First-principles data

compound; system; functional; calculated E_gap (thin slab, incl. surface states, before reaction) [eV]; energy of the slab's highest occupied state with respect to vacuum prior to reaction [eV]; lowest unoccupied energy level of the starting slab with respect to vacuum [eV]; calculated HOMO–LUMO gap of the thin slab at the TS (including surface states) [eV]; calculated energy gap of the reacted thin slab including surface states once any gaseous product has left [eV]; energy of the slab's highest occupied state with respect to vacuum after reaction and desorption of any gaseous byproduct [eV]
(101) face of α-cristobalite (SiO₂) bearing 4.9 single silanols (≡Si–OH) per square nanometre; "reaction O-Si(OEt)3* + H2 → O-SiH(OEt)2* + EtOH (co-reactant's ligand exchange; following O-H* + Si(OEt)4 → O-Si(OEt)3* + EtOH; the grafted Si is bonded to one O of the surface), periodic cell with a 1.63 nm² cross section"; HSE06-D3(BJ)//r2SCAN+rVV10; 7.08; -7.99; -0.90; 6.72; 7.50; -8.26